Computed values

Within DD-r²SCANH, disodium trisulfide (Na2S3) (space group Pnma) is found to have a difference between the lowest direct and fundamental band gaps (E_dir − Eg) in DD-r2SCANH of 0.01 eV. zirconium titanate (ZrTiO4) (space group Pc) was studied in DD-r²SCANH with spin-orbit coupling, where its difference between the lowest direct and fundamental band gaps (E_dir − Eg) in DD-r2SCANH equals 0.07 eV. Within DD-r²SCANH with spin-orbit coupling, BeN4Si2Zn (space group I-4) is found to have a difference between the lowest direct and fundamental band gaps (E_dir − Eg) in DD-r2SCANH of 0.17 eV. Within DD-r²SCANH with spin-orbit coupling, the scandium gallium arsenide ScGaAs2 (space group Pmc21) is found to have a difference between the lowest direct and fundamental band gaps (E_dir − Eg) in DD-r2SCANH of 0.35 eV. Within DD-r²SCANH with spin-orbit coupling, FeRuSi4 (space group Cmce) is found to have a difference between the lowest direct and fundamental band gaps (E_dir − Eg) in DD-r2SCANH of 0.22 eV. As3Cs2P4Tl (space group Pnma) was studied in DD-r²SCANH with spin-orbit coupling, where its difference between the lowest direct and fundamental band gaps (E_dir − Eg) in DD-r2SCANH equals 0.18 eV. the gallium aluminum phosphide GaAl4P5 (space group R3m) was studied in DD-r²SCANH with spin-orbit coupling, where its difference between the lowest direct and fundamental band gaps (E_dir − Eg) in DD-r2SCANH equals 0.31 eV. AlAs2Ga3Li2Te4 (space group Cm) was studied in DD-r²SCANH with spin-orbit coupling, where its difference between the lowest direct and fundamental band gaps (E_dir − Eg) in DD-r2SCANH equals 0.00 eV. Within DD-r²SCANH with spin-orbit coupling, Y2W3O12 (space group P-1) is found to have a difference between the lowest direct and fundamental band gaps (E_dir − Eg) in DD-r2SCANH of 0.02 eV. In6Ga2SeS7 (space group Pm) was studied in DD-r²SCANH with spin-orbit coupling, where its difference between the lowest direct and fundamental band gaps (E_dir − Eg) in DD-r2SCANH equals 0.35 eV. Within DD-r²SCANH, Al2C6MgSi4 (space group P-3m1) is found to have a difference between the lowest direct and fundamental band gaps (E_dir − Eg) in DD-r2SCANH of 0.73 eV.